Simulation summary

Rb4SeS in P4/mmm | PET-MAD-S 1.6+D3(BJ) (machine-learned potential) | energy of mixing from Rb2Se and Rb2S in the Fm-3m structure: 2.895 meV/atom